DFT results

With r2SCAN, we obtain for TiMoSn (I4/mmm) a field gradient Vzz (Ti) of 0.89 ×10²¹ V/m², a field gradient's asymmetry (Ti) of 0.00, a quadrupole coupling size (Ti) of 5.32 MHz, a highest NQR line (Ti) of 1.14 MHz, a field gradient Vzz (Mo) of 5.10 ×10²¹ V/m² and a field gradient's asymmetry (Mo) of 0.00.
With r2SCAN+rVV10, we obtain for CsK2Sn2Cl7 (Imm2) a field gradient Vzz (Cs) of 2.20 ×10²¹ V/m², a field gradient's asymmetry (Cs) of 0.84, a quadrupole coupling size (Cs) of 0.183 MHz, a highest NQR line (Cs) of 0.036 MHz, a field gradient Vzz (K) of 2.01 ×10²¹ V/m² and a field gradient's asymmetry (K) of 0.74.
Calculations on YIrF6 (R-3) with r2SCAN yield a field gradient Vzz (Y) of -1.99 ×10²¹ V/m², a field gradient's asymmetry (Y) of 0.00, a field gradient Vzz (F) of 14.8 ×10²¹ V/m² and a field gradient's asymmetry (F) of 0.09.
Calculations on K3Ac2NpS6 (C2/m) with r2SCAN+rVV10 yield a field gradient Vzz (Ac) of 15.7 ×10²¹ V/m² and a field gradient's asymmetry (Ac) of 0.02.
With r2SCAN, we obtain for Mg2SnO4 (Pbam) a field gradient Vzz (Mg) of 1.31 ×10²¹ V/m², a field gradient's asymmetry (Mg) of 0.94, a quadrupole coupling size (Mg) of 6.29 MHz, a highest NQR line (Mg) of 1.68 MHz, a field gradient Vzz (Sn) of 5.46 ×10²¹ V/m² and a field gradient's asymmetry (Sn) of 0.68.
With r2SCAN+U+rVV10, we obtain for Ag2MnSnCl6 (R-3) a field gradient Vzz (Sn) of -1.60 ×10²¹ V/m², a field gradient's asymmetry (Sn) of 0.04, a field gradient Vzz (Cl) of 5.84 ×10²¹ V/m², a field gradient's asymmetry (Cl) of 0.88, a quadrupole coupling size (Cl) of 11.5 MHz and a highest NQR line (Cl) of 6.47 MHz.
Calculations on Tl3CoBr6 (Cmc21) with r2SCAN+U+rVV10 yield a field gradient Vzz (Co) of 1.33 ×10²¹ V/m², a field gradient's asymmetry (Co) of 0.16, a quadrupole coupling size (Co) of 13.5 MHz and a highest NQR line (Co) of 2.89 MHz.
With r2SCAN, we obtain for Sn2Mo15S19 (P63/m) a field gradient Vzz (Sn) of -15.2 ×10²¹ V/m² and a field gradient's asymmetry (Sn) of 0.00.
Calculations on spinel CuFeRh4S8 (F-43m) with r2SCAN yield a field gradient Vzz (Rh) of -4.50 ×10²¹ V/m² and a field gradient's asymmetry (Rh) of 0.00.
With r2SCAN, we obtain for MgPd2Zn2 (P4/mbm) a field gradient Vzz (Mg) of 2.09 ×10²¹ V/m², a field gradient's asymmetry (Mg) of 0.00, a quadrupole coupling size (Mg) of 10.1 MHz, a highest NQR line (Mg) of 3.02 MHz, a field gradient Vzz (Pd) of 5.07 ×10²¹ V/m² and a field gradient's asymmetry (Pd) of 0.57.
Calculations on Ta8CN7 (Fm-3m) with r2SCAN yield a field gradient Vzz (C) of 0.00 ×10²¹ V/m².
With r2SCAN+U, we obtain for LiAgPuBr6 (P-31c) a field gradient Vzz (Li) of -0.012 ×10²¹ V/m², a field gradient's asymmetry (Li) of 0.00, a quadrupole coupling size (Li) of 0.012 MHz, a highest NQR line (Li) of 0.006 MHz, a field gradient Vzz (Ag) of -0.66 ×10²¹ V/m² and a field gradient's asymmetry (Ag) of 0.00.
With r2SCAN, we obtain for BaIn2Ge2 (I4/mmm) a field gradient Vzz (Ba) of -1.27 ×10²¹ V/m², a field gradient's asymmetry (Ba) of 0.00, a quadrupole coupling size (Ba) of 7.27 MHz, a highest NQR line (Ba) of 3.63 MHz, a field gradient Vzz (In) of -4.55 ×10²¹ V/m² and a field gradient's asymmetry (In) of 0.00.
Calculations on Ni3GaSn5 (C2/m) with r2SCAN yield a field gradient Vzz (Ga) of -14.6 ×10²¹ V/m², a field gradient's asymmetry (Ga) of 0.88, a quadrupole coupling size (Ga) of 60.5 MHz and a highest NQR line (Ga) of 34.0 MHz.
Calculations on Tl3RhCl7 (Cm) with r2SCAN+rVV10 yield a field gradient Vzz (Rh) of 5.04 ×10²¹ V/m² and a field gradient's asymmetry (Rh) of 0.70.
With r2SCAN, we obtain for Pd9Sb2Te (P4/mmm) a field gradient Vzz (Sb) of -2.48 ×10²¹ V/m², a field gradient's asymmetry (Sb) of 0.00, a quadrupole coupling size (Sb) of 32.5 MHz, a highest NQR line (Sb) of 9.75 MHz, a field gradient Vzz (Te) of -3.80 ×10²¹ V/m² and a field gradient's asymmetry (Te) of 0.00.
With r2SCAN+U, we obtain for BaYMn2O5 (P4/mmm) a field gradient Vzz (Mn) of 1.11 ×10²¹ V/m², a field gradient's asymmetry (Mn) of 0.00, a quadrupole coupling size (Mn) of 8.86 MHz and a highest NQR line (Mn) of 2.66 MHz.
Calculations on Ca4TiN4 (P-1) with r2SCAN yield a field gradient Vzz (Ti) of -3.56 ×10²¹ V/m², a field gradient's asymmetry (Ti) of 0.44, a quadrupole coupling size (Ti) of 21.2 MHz and a highest NQR line (Ti) of 4.46 MHz.
Calculations on SrAgAuSn2 (I-4m2) with r2SCAN yield a field gradient Vzz (Sr) of 0.49 ×10²¹ V/m², a field gradient's asymmetry (Sr) of 0.00, a quadrupole coupling size (Sr) of 3.64 MHz, a highest NQR line (Sr) of 0.607 MHz, a field gradient Vzz (Ag) of -1.95 ×10²¹ V/m² and a field gradient's asymmetry (Ag) of 0.00.
With r2SCAN, we obtain for K2TaPN4 (I-4) a field gradient Vzz (N) of 2.55 ×10²¹ V/m², a field gradient's asymmetry (N) of 0.27, a quadrupole coupling size (N) of 1.26 MHz and a highest NQR line (N) of 1.03 MHz.
With r2SCAN, we obtain for Mn2O2Se (I4/mmm) a field gradient Vzz (Mn) of 3.22 ×10²¹ V/m², a field gradient's asymmetry (Mn) of 0.01, a quadrupole coupling size (Mn) of 25.7 MHz, a highest NQR line (Mn) of 7.71 MHz, a field gradient Vzz (O) of -4.62 ×10²¹ V/m² and a field gradient's asymmetry (O) of 0.01.
With r2SCAN, we obtain for Ti2Ge (P63/mmc) a field gradient Vzz (Ge) of 2.64 ×10²¹ V/m², a field gradient's asymmetry (Ge) of 0.00, a quadrupole coupling size (Ge) of 12.5 MHz and a highest NQR line (Ge) of 2.09 MHz.
With r2SCAN+rVV10, we obtain for CsK2InAs2 (Ibam) a field gradient Vzz (Cs) of -16.2 ×10²¹ V/m², a field gradient's asymmetry (Cs) of 0.17, a quadrupole coupling size (Cs) of 1.35 MHz, a highest NQR line (Cs) of 0.287 MHz, a field gradient Vzz (K) of -3.22 ×10²¹ V/m² and a field gradient's asymmetry (K) of 0.38.
With r2SCAN, we obtain for Zr3NiAl2N (Fd-3m) a field gradient Vzz (N) of -0.81 ×10²¹ V/m², a field gradient's asymmetry (N) of 0.00, a quadrupole coupling size (N) of 0.401 MHz and a highest NQR line (N) of 0.301 MHz.
Calculations on Y3Mg3AgZn2 (P-62m) with r2SCAN yield a field gradient Vzz (Y) of 3.88 ×10²¹ V/m², a field gradient's asymmetry (Y) of 0.74, a field gradient Vzz (Mg) of 0.13 ×10²¹ V/m², a field gradient's asymmetry (Mg) of 0.24, a quadrupole coupling size (Mg) of 0.621 MHz and a highest NQR line (Mg) of 0.184 MHz.
Calculations on ScNi6Sn6 (P6/mmm) with r2SCAN yield a field gradient Vzz (Sc) of -2.29 ×10²¹ V/m², a field gradient's asymmetry (Sc) of 0.00, a quadrupole coupling size (Sc) of 12.2 MHz, a highest NQR line (Sc) of 2.61 MHz, a field gradient Vzz (Ni) of -1.89 ×10²¹ V/m² and a field gradient's asymmetry (Ni) of 0.85.
Calculations on Mg8AuGa2 (C2/m) with r2SCAN yield a field gradient Vzz (Ga) of 2.50 ×10²¹ V/m², a field gradient's asymmetry (Ga) of 0.78, a quadrupole coupling size (Ga) of 10.4 MHz and a highest NQR line (Ga) of 5.68 MHz.
With r2SCAN, we obtain for CaLa2SnO6 (R-3) a field gradient Vzz (Ca) of 2.84 ×10²¹ V/m², a field gradient's asymmetry (Ca) of 0.00, a quadrupole coupling size (Ca) of 2.80 MHz, a highest NQR line (Ca) of 0.600 MHz, a field gradient Vzz (La) of 20.3 ×10²¹ V/m² and a field gradient's asymmetry (La) of 0.00.
Calculations on Sr2PdSi3 (P6/mmm) with r2SCAN yield a field gradient Vzz (Pd) of 18.1 ×10²¹ V/m², a field gradient's asymmetry (Pd) of 0.00, a quadrupole coupling size (Pd) of 288 MHz, a highest NQR line (Pd) of 86.4 MHz, a field gradient Vzz (Si) of -2.13 ×10²¹ V/m² and a field gradient's asymmetry (Si) of 0.15.
Calculations on CaCuCl3 (C2/c) with r2SCAN+rVV10 yield a field gradient Vzz (Cu) of 9.14 ×10²¹ V/m², a field gradient's asymmetry (Cu) of 0.04, a quadrupole coupling size (Cu) of 48.6 MHz and a highest NQR line (Cu) of 24.3 MHz.
Calculations on LaFeP (P4/nmm) with r2SCAN+rVV10 yield a field gradient Vzz (P) of 0.63 ×10²¹ V/m² and a field gradient's asymmetry (P) of 0.00.
With r2SCAN+U, we obtain for Sr2YMn2AlO7 (Ima2) a field gradient Vzz (Mn) of 9.69 ×10²¹ V/m², a field gradient's asymmetry (Mn) of 0.22, a quadrupole coupling size (Mn) of 77.3 MHz, a highest NQR line (Mn) of 23.0 MHz, a field gradient Vzz (Al) of -2.67 ×10²¹ V/m² and a field gradient's asymmetry (Al) of 0.03.